Compound, Space group, System, Functional, Remark, Result
Si3N4, "P63/m, hexagonal", "structure type β-Si3N4, shear loading on (01-10) parallel to [0001], other σ_ij = 0", r2SCAN, -, strain along the plane normal under 21% shear -0.5 %; strain along the plane normal under 23.1% shear -0.6 %; strain along the plane normal under 23.8% shear -0.7 %; strain along the plane normal under 24.5% shear -0.7 %; strain along the plane normal under 24.9% shear -0.7 %
GaN, P63mc, "ordered alloy with Cd on 1 of 8 Ga sites, wurtzite structure, neutral Ga7CdN8 cell of symmetry P3m1, in shear on (10-10) along [-12-10], other stresses relaxed", r2SCAN, "run without spin, though a magnetic state lies lower at the highest stress", strain along the plane normal under 1.4% shear 0.0 %; strain along the plane normal under 3.5% shear 0.1 %; strain along the plane normal under 7% shear 0.3 %; strain along the plane normal under 10.5% shear 0.6 %; strain along the plane normal under 14% shear 1.1 %; strain along the plane normal under 17.5% shear 1.6 %
AlN, P63mc, "wurtzite structure, in biaxial tension in (11-20), equal strains in the plane, free along its normal", r2SCAN, -, through-thickness strain at 12% equibiaxial strain -3.4 %; through-thickness strain at 14% equibiaxial strain -3.5 %; through-thickness strain at 16% equibiaxial strain -3.5 %; through-thickness strain at 18% equibiaxial strain -3.4 %; through-thickness strain at 20% equibiaxial strain -2.1 %
Si, "Fd-3m, cubic", "periodically ordered alloy containing 1 C_Si per 8 Si lattice sites, cell formula Si7C, SG P-43m, charge 0, shear plane (111), shear direction [11-2], other σ_ij = 0", r2SCAN, -, strain along the plane normal under 21% shear 0.1 %; strain along the plane normal under 24.5% shear 0.0 %; strain along the plane normal under 26.5% shear -0.2 %; strain along the plane normal under 28% shear -0.3 %; strain along the plane normal under 31.5% shear -0.5 %
Ru, "P63/mmc, hexagonal", "(0001) biaxial tension, equal in-plane strains, zero out-of-plane normal stress", r2SCAN, -, through-thickness strain at 12% equibiaxial strain -7.8 %; through-thickness strain at 14% equibiaxial strain -9.5 %; through-thickness strain at 16% equibiaxial strain -11.7 %
W, "Im-3m, cubic", "(123)[11-1] shear loading, all other σ_ij = 0", r2SCAN, -, strain along the plane normal under 21% shear 3.8 %; strain along the plane normal under 22.5% shear 4.1 %; strain along the plane normal under 24.5% shear 4.4 %; strain along the plane normal under 28% shear 4.9 %